Formula & System & Method & Remark & Thermodynamic threshold energy at 0 K [eV] \\
\hline
the gas-phase dissociative electron attachment e⁻ + CH2CHO → CH2=C=O + H⁻ & parent molecule: vinoxy radical & r²SCAN-D4//ωB97X-D3(BJ) & not checked against measurements & 0.91 \\
dissociative electron ionisation of an isolated BF2(NH2) molecule into BF(NH2)⁺, atomic fluorine and 2 outgoing electrons & - & ωB97M-V//ωB97X-D3(BJ) & not checked against measurements & 14.39 \\
gas-phase ion-pair formation e⁻ + NbMe4 → NbMe3⁺ + CH3⁻ + e⁻ & - & PBE0-D3(BJ)//ωB97X-D3(BJ) & not checked against measurements & 9.26 \\
the gas-phase ion-pair formation e⁻ + Rh(CO)(NO) → Rh(CO)⁺ + NO⁻ + e⁻ & - & PBE0-D3(BJ)//ωB97X-D3(BJ) & not checked against measurements & 9.89 \\
the gas-phase dissociative electron attachment e⁻ + SnMeCl2 → SnMeCl + Cl⁻ & - & ωB97M-V//ωB97X-D3(BJ) & not checked against measurements & -1.07 \\
the gas-phase dissociative electron attachment e⁻ + Al(iPr)2 → Al(iPr) + iPr⁻ & - & CCSD(T)//ωB97X-D3(BJ) & not checked against measurements & 1.68 \\
gas-phase dissociative ionization e⁻ + PhCF3 → C7H4F3 (SMILES FC(F)(F)c1[c]cccc1) + H⁺ + 2 e⁻ & parent molecule: trifluoromethylbenzene & ωB97M-V//ωB97X-D3(BJ) & - & 18.34 \\
gas-phase DEA channel B(OH)3 + e⁻ → B(OH)2⁻ + OH & - & PBE0-D3(BJ)//ωB97X-D3(BJ) & not checked against measurements & 5.78 \\
EI fragmentation Fe(C2H4)(CO)4 + e⁻ → [CO]⁺ + Fe(C2H4)(CO)3 + 2e⁻ (gas phase) & - & B2GP-PLYP-D3(BJ)//ωB97X-D3(BJ) & not checked against measurements; the double hybrid and the other functionals disagree; a ground state's spin is unsure; spin-contaminated & 17.43 \\
gas-phase dissociative ionization e⁻ + SiF3(OiPr) → SiF2(OiPr)⁺ + F + 2 e⁻ & - & CCSD(T)//ωB97X-D3(BJ) & not checked against measurements & 14.66 \\
gas-phase dissociative ionization e⁻ + (CH2SiCl2)2 → C2H3Cl4Si2 (SMILES Cl[Si]1(Cl)[CH][Si](Cl)(Cl)C1) + H⁺ + 2 e⁻ & parent molecule: 1,1,3,3-tetrachloro-1,3-disilacyclobutane & B2GP-PLYP-D3(BJ)//ωB97X-D3(BJ) & not checked against measurements & 17.73 \\
gas-phase dissociative ionization e⁻ + MoOCl(OMe) → MoOCl⁺ + OCH3 + 2 e⁻ & - & PBE0-D3(BJ)//ωB97X-D3(BJ) & not checked against measurements & 12.28 \\
the gas-phase dissociative electron attachment e⁻ + HfMeF2 → HfMeF + F⁻ & - & CCSD(T)//ωB97X-D3(BJ) & not checked against measurements; the spin-orbit correction may lower a closed shell slightly too much & 3.34 \\
gas-phase ion-pair formation e⁻ + GaMe3(NMe3) → GaMe3⁻ + NMe3⁺ + e⁻ & - & PBE0-D3(BJ)//ωB97X-D3(BJ) & not checked against measurements & 8.51 \\
EI fragmentation GaCl2(OH) + e⁻ → [OH]⁺ + GaCl2 + 2e⁻ (gas phase) & - & r²SCAN-D4//ωB97X-D3(BJ) & not checked against measurements & 17.07 \\
dissociative electron ionisation of an isolated CrOCl4 molecule into CrOCl3⁺, atomic chlorine and 2 outgoing electrons & - & r²SCAN-D4//ωB97X-D3(BJ) & not checked against measurements; the double hybrid and the other functionals disagree & 10.38 \\
gas-phase dissociative electron attachment e⁻ + ZnCl(NMe2) → ZnCl⁻ + NMe2 & - & CCSD(T)//ωB97X-D3(BJ) & not checked against measurements & 0.93 \\
gas-phase ion-pair formation e⁻ + SnMe3Ph → SnMe2Ph⁺ + CH3⁻ + e⁻ & - & B2GP-PLYP-D3(BJ)//ωB97X-D3(BJ) & not checked against measurements & 9.00 \\
the gas-phase dissociative ionization e⁻ + BFCl → BF + Cl⁺ + 2 e⁻ & - & r²SCAN-D4//ωB97X-D3(BJ) & not checked against measurements & 16.33 \\
gas-phase DEA channel GaH2(NH2) + e⁻ → GaH2⁻ + NH2 & - & CCSD(T)//ωB97X-D3(BJ) & not checked against measurements & 2.85 \\
the gas-phase dissociative electron attachment e⁻ + GaFCl2 → GaCl2⁻ + F & - & PBE0-D3(BJ)//ωB97X-D3(BJ) & not checked against measurements & 2.02 \\
dissociative ionization of gaseous AlCl3(CO) to AlCl3⁺ + CO + 2e⁻ by electron impact & - & B2GP-PLYP-D3(BJ)//ωB97X-D3(BJ) & not checked against measurements & 11.89 \\
OH⁻ formation from TaF3(OH) by gas-phase DEA with loss of neutral TaF3 & - & PBE0-D3(BJ)//ωB97X-D3(BJ) & not checked against measurements & 3.17 \\
gas-phase dissociative electron attachment e⁻ + TaMe → Ta + CH3⁻ & - & B2GP-PLYP-D3(BJ)//ωB97X-D3(BJ) & not checked against measurements; an atom's spin-orbit lowering may be too small & 2.52 \\
gas-phase dissociative electron attachment e⁻ + nBuOH → nBu⁻ + OH & parent molecule: 1-butanol & B2GP-PLYP-D3(BJ)//ωB97X-D3(BJ) & not checked against measurements & 3.99 \\
gas-phase reaction e + La(SiH3)3 → La(SiH3)2⁺ + SiH3⁻ + e (ion-pair formation, rearranged cation) & - & PBE0-D3(BJ)//ωB97X-D3(BJ) & not checked against measurements & 6.25 \\
gas-phase dissociative electron attachment e⁻ + GeCl3(OtBu) → GeCl2(OtBu) + Cl⁻ & - & PBE0-D3(BJ)//ωB97X-D3(BJ) & not checked against measurements & 0.27 \\
gas-phase ion-pair formation e⁻ + GeMeF3 → GeF3⁻ + CH3⁺ + e⁻ & - & r²SCAN-D4//ωB97X-D3(BJ) & not checked against measurements & 9.94 \\
O2⁻ + CH3⁺ ion-pair channel of gas-phase CH3OO under electron impact & parent molecule: methylperoxyl radical & CCSD(T)//ωB97X-D3(BJ) & not checked against measurements & 10.70 \\
gas-phase dissociative ionization e⁻ + GaH3(py) → GaH2(py) + H⁺ + 2 e⁻ & py: pyridine & ωB97M-V//ωB97X-D3(BJ) & not checked against measurements & 16.92 \\
gas-phase dissociative ionization e⁻ + Ti(NH2)2(NMe2) → Ti(NH2)(NMe2) + NH2⁺ + 2 e⁻ & - & r²SCAN-D4//ωB97X-D3(BJ) & not checked against measurements; a structure keeps a stray imaginary mode & 15.07 \\
dissociative attachment of a free electron to MoO2Cl(NH2) (gas phase, products MoOCl(NH2)⁻ and O) & - & r²SCAN-D4//ωB97X-D3(BJ) & not checked against measurements & 5.42 \\